Simulation summary

a-Al₂O₃ (7.2 F/nm²), C atom (bonded to H and 2 C) of intact adsorbed hexafluoroacetylacetone (enol), areal coverage of 0.90 per square nanometer by r²SCAN on r²SCAN+rVV10 geometries (remark: one small patch, and a learned potential made the glass; the surface is metastable, as it has a lower form; less sure, as electrons probably drifted into a level that the hole pulls down) -> Bader charge of C (with the core hole, counting its charge) -1.20 e, adsorbate's gain of Bader electrons with the core hole (which overstates the charge transfer) 0.15
Ga₂O₃ with an amorphous structure, reaction Ga-O + HCl → Ga-Cl + H-O of one molecule with one Ga-O bond, product structure, from one representative bond of length 1.84 Å between the attacked Ga (bound to 4 O) and the departing O (bound to 3 Ga, at 114° and 114° to the bond) by r²SCAN+rVV10 (remark: a learned potential made the glass; other bonds change too; the molecule falls apart with no barrier; the attacked bond doesn't fully break) -> Bader charge of the attacked Ga 1.94 e, Bader charge of the leaving O -1.31 e, Bader charge of the molecule's Cl -0.69 e, Bader charge of the transferred H 0.65 e
amorphous 2:3:1 indium-gallium-zinc oxide, O atom (bonded to 2 Ga and 1 Zn; 2.69 Å from the defect) at an O vacancy holding one H (charge -1; as H on metal; the missing O was bonded to 2 In and 1 Ga; nearest metals In at 1.6 Å, Ga at 2.4 Å, In at 2.4 Å, Ga at 2.8 Å and Zn at 3.1 Å) by HSE06 on r²SCAN geometries (remark: such values missed their lab check; a learned potential made the glass; metals trap two of the electrons, and in HSE06 such forms are almost never as stable as charge +1) -> quadrupole coupling C_Q of ¹⁷O 5.89 MHz
amorphous indium-zinc oxide (1:5 In:Zn), Zn atom (bonded to 4 O; 3.86 Å from the defect) at an O vacancy (charge +2; the missing O was bonded to 4 Zn; nearest metals Zn at 1.9 Å, Zn at 2.0 Å, Zn at 2.1 Å, Zn at 2.9 Å and Zn at 3.3 Å) by r²SCAN (remark: not checked against measurements; a learned potential made the glass; without the cell's charged background, about 0.2 eV higher per unit of positive charge; with the core hole its sign may differ) -> initial-state Zn 1s binding-energy shift (relative to its element's mean in the defect-free film) 0.14 eV, initial-state Zn 1s binding-energy shift (relative to the same atom without the defect) 0.31 eV
glassy InGaZnO₄, O atom (bonded to 1 In and 2 Ga; 3.61 Å from the defect) at an O vacancy (charge +2; the missing O was bonded to 1 In and 2 Zn; nearest metals Zn at 2.0 Å, In at 2.2 Å, Zn at 2.4 Å, Ga at 2.7 Å and Ga at 2.7 Å) by r²SCAN (remark: such values missed their lab check; a learned potential made the glass) -> quadrupole coupling C_Q of ¹⁷O 4.50 MHz, field-gradient asymmetry η 0.60
rhombohedral LaAlO3 (R-3c), Gd on Al's site by r²SCAN -> unpaired electrons outside 4f shells (charge +1) 1, unpaired electrons outside 4f shells (charge 0) 0.0
EtSH adsorbed on α-quartz SiO2(0001) with 9.7 F per nm², not dissociated, surface concentration 0.70E14 cm-2 by r²SCAN+rVV10 -> shortest nonbonded distance from adsorbate S to surface Si 3.62 Å
amorphous In-Ga-Zn oxide (In:Ga:Zn = 4:1:1), O atom (bonded to 2 In and 1 Ga; 1.79 Å from the defect) at interstitial H (charge -1; as a hydroxyl; nearest metals In at 2.6 Å, In at 2.6 Å, In at 2.7 Å, Ga at 3.1 Å and In at 3.1 Å) by HSE06 on r²SCAN geometries (remark: such values missed their lab check; a learned potential made the glass; metals trap two of the electrons, and in HSE06 such forms are almost never as stable as charge +1; includes a lasting rearrangement of the glass) -> quadrupole coupling C_Q of ¹⁷O -4.40 MHz
substitutional S on a Cu site at the metastable Al-terminated θ-CuAl₂(001)/N-terminated WC-type TaN(0001) coincidence interface, solute on the most open Cu site, one per 1.08 nm², 3:15 cell match, 15° rotation, TaN strain 0.1% and -3.7% by r²SCAN (remark: not checked against measurements; an idealized interface, with no sites tried inside the TaN; the clean interface may be only metastable; a lower structure may exist; the solute relaxes over 1 Å off that site) -> segregation energy from its most stable form, off the lattice sites beside an empty Cu site, in bulk CuAl2 (negative if bound) -1.34 eV
parallel bilayer of H-WTe2 on PtS2 in AbC AbA stacking, stacking listed bottom to top, anions in uppercase, layers strained to a common in-plane lattice constant by optB86b-vdW (remark: not checked against measurements) -> electrostatic potential step (vacuum above minus below) 425.4 mV, interlayer shear mode of rigid layers 15.9 cm-1, interlayer breathing mode of rigid layers 23.0 cm-1
antiparallel ZnBr₂/SnSe₂ heterobilayer (CdI₂-type ZnBr₂ on top) in AbC BaC stacking, stacking listed bottom to top, anions in uppercase, layers strained to a common in-plane lattice constant by HSE06 on r²SCAN+rVV10 geometries (remark: not checked against measurements) -> calculated band gap 1.42 eV
surface reaction AlF₃* → AlF₂* + F* on aluminum-terminated D023-ZrAl₃(110) by RPBE//rev-vdW-DF2 (remark: this method puts whole depositions too far uphill) -> reaction energy (each species adsorbed separately) 0.27 eV